At the r²SCAN+rVV10 level, HfVI6 (P-31m) shows a total magnetic moment per atom of 0.00 μB per atom.
According to DFT (r2SCAN), Mn3B10 (P-1) has a total magnetic moment per atom of 0.00 μB per atom.
At the DFT (r2SCAN) level, Fe5Sn3 (Cmcm) shows a formation enthalpy of 0.11 eV per atom.
At the DFT (r2SCAN) level, NiHfS2 (P3m1) shows a total magnetic moment per atom of 0.00 μB per atom.
According to r²SCAN+U, CrRuF7 (P-1) has a computed minimum direct band gap of 1.10 eV.
At the DFT (r2SCAN) level, K7Te8 (P2/m) shows a formation enthalpy of -0.89 eV per atom.
According to DFT (r2SCAN), LaMnGe2 (Cmcm) has a total magnetic moment per atom of 0.00 μB per atom.
At the DFT (r2SCAN) level, LiBaAsP6 (R3) shows a total magnetic moment per atom of 0.00 μB per atom.
At the r²SCAN+rVV10 level, RbCuGeS3 (P2221) shows a mean atomic volume of 21.8 Å³/atom.
At the DFT (r2SCAN) level, Cu3NiO4 (P-1) shows a formation enthalpy of -0.81 eV per atom.
At the hybrid DFT (HSE06) level, Mg2AlCSb (P4/mmm) shows a computed energy band gap of 0.00 eV.
At the r²SCAN+D4 level, phosphoryl trifluoride (R-3m) shows a mean atomic volume of 15.1 Å³/atom.
According to optB86b-vdW, Cs5TlPo2S (Amm2) has a volumetric mass density of 5.33 g/cc and a formation energy with respect to competing phases of 25 meV/atom.
According to DFT (r2SCAN), K3U4O13 (I4/mmm) has a maximum magnetic moment on an individual atom of 0.44 μ_B, a volume magnetization μ0M of 0.00 T, an absolute value of the spin polarization at EF of 0.0 % and an E(lowest non-FM order) − E(FM) of -1 meV per magnetic atom.
At the DFT (r2SCAN) level, Mn2FeP (I-4) shows a mean atomic volume of 12.3 Å³/atom.
According to DFT (r2SCAN), CaCr2As2 (I4/mmm) has a maximum magnetic moment on an individual atom of 3.08 μ_B, a volume magnetization μ0M of 0.00 T, an absolute value of the spin polarization at EF of 0.0 % and an E(lowest non-FM order) − E(FM) of -255 meV per magnetic atom.